| Compound | Symmetry | Case | measured | Method | Remark | Result |
|---|---|---|---|---|---|---|
| MgSnN$_2$ (110) | I$\bar{4}$2d, tetragonal | 6.8 Å thick film | - | MS1 | - | E$_{vac}$ − E$_{CBM}$ 4.09 eV |
| NpAsTe | P4/nmm, tetragonal | - | - | DFT-HSE06 | - | density of states within about 0.2 eV of the Fermi energy 0.568 states/eV per atom; DOS spin polarization near E$_F$ 75.37 %; largest local magnetic moment (spin contribution) 3.299 μB |
| MnPtCu$_2$ (100) | I4/mmm, tetragonal | 7.4 Å thick film | - | DFT-PBEsol | - | total magnetic moment per atom 1.11 μB per atom |
| RuCoPbO$_6$ | P312, trigonal | - | - | DFT-r2SCAN | - | atomic volume 12.0 Å3/atom |
| Ga2S3 | I41md | - | Ga2S3 (Cc): band gap = 3.2 eV | DFT-HSE06 | - | calculated max. energy gap near E$_F$ 3.648 eV; calculated electronic gap between occupied and empty levels 3.648 eV |
| InGaSSe | C2/m | Ge substituting for Ga, 1 in 6 | - | DFT (LDA) | doubtful: it includes the strain energy of another functional's geometry | substitutional energy 1.21 eV |
| AgNCO | R$\bar{3}$, rhombohedral | Cd$_\text{Ag}$ center, 8.33% Cd substitution | - | TASK | - | total magnetization of the cell 0.995 μB; largest local magnetic moment (spin contribution) 0.307 μB |
| Ga$_2$AlNAs$_2$ (010) | Cm, monoclinic | 5.6 Å thick film | - | vdW-DF | doubtful: it includes the strain energy of another functional's geometry | surface energy per unit area 0.66 J m⁻² |
| ordered Mg$_2$Al$_{1.5}$Ga$_{0.5}$S$_5$ | Cm, monoclinic | - | - | rev-vdW-DF2 | - | calculated band gap 1.53 eV |
| Nb$_3$Ru$_5$B$_2$ | P4/mbm, tetragonal | Cl$_\text{B}$ center, substitution level 1/8 | - | DFT-r2SCAN | - | substitutional energy 5.50 eV |
| Ga$_5$N$_2$P$_3$ (100) | Imm2, orthorhombic | 5.4 Å thick film | - | DFT-r2SCAN | - | surface energy per unit area 0.95 J m⁻² |
| MgO2 | Pa-3 | Ru substituting for Mg, 1 in 8 | - | BEEF-vdW | - | total magnetization of the cell 2 μB; largest local magnetic moment (spin contribution) 0.906 μB |
| Mg$_2$Pd$_3$Sn | P$\bar{3}$m1, trigonal | - | - | DFT-HSE06 | - | density of states within about 0.2 eV of the Fermi energy 0.284 states/eV per atom |
| ZrOTe | P4/nmm | Sb substituting for Te, 1 in 8 | - | DFT-PBEsol | doubtful: it includes the strain energy of another functional's geometry | substitutional energy 1.24 eV |
| AgInSe$_2$ | R$\bar{3}$m, rhombohedral | Bi$_\text{Se}$ center, 12.5% Bi substitution | - | DFT (LDA) | - | density of states within about 0.4 eV of the Fermi energy 0.347 states/eV per atom |
| WSTe | P-6m2 | neutral S-on-W antisite (next to 6 S), 24-atom cell, from the pure elements | - | SevenNet-0+D3(BJ) (machine-learned potential) | - | ΔE$_f$ 3.80 eV |
| In3AlSbAs3 | Amm2 | - | - | DFT-PBEsol | - | max. Γ phonon freq. (computed cell) 332.4 1/cm; formation energy referenced to the Amm2 phases of In$_3$AlSb$_4$ and In$_3$AlAs$_4$ 8.493 meV/atom |
| CaCu$_2$Zn$_2$ | I4/mmm, tetragonal | - | - | vdW-DF-cx | - | density of states within about 0.4 eV of the Fermi energy 0.458 states/eV per atom |
| Hf$_3$Au$_2$CuAl$_3$ (10$\bar{1}$0) | P$\bar{6}$2m, hexagonal | 17.5 Å thick film | - | DFT (LDA) | doubtful: it includes the strain energy of another functional's geometry | surface energy per unit area 2.34 J m⁻² |
| SnZnSSe | P3m1 | - | - | HISS | - | calculated band gap 1.64 eV |
| CrCoGe | P6$_3$/mmc, hexagonal | As$_\text{Ge}$ center, substitution level 1/12 | - | DFT-PBEsol | - | unit-cell parameter a 4.043 Å; lattice parameter c 5.013 Å; average distance from the impurity site to the 11 nearest atoms 2.533 Å; per-atom volume change ΔV/V$_0$ 0.036 % |
| UCu$_2$P$_2$O$_{10}$ | C2/m, monoclinic | N$_\text{O}$ center (site 4 of 4), substitution level 1/20 | - | PBEsol+U | - | total magnetization of the cell 1 μB; largest local magnetic moment (spin contribution) 0.712 μB |
| Mg$_2$YAs$_2$ (11$\bar{2}$0) | P$\bar{3}$m1, trigonal | 10.7 Å thick film | - | optB88-vdW | doubtful: it includes the strain energy of another functional's geometry | surface energy per unit area 0.86 J m⁻² |
| RbCrVCl6 | - | (11-20) film, about 9 Å thick, with Br for the outermost Cl | - | DFT-r2SCAN | - | total magnetic moment per atom 0.67 μB per atom |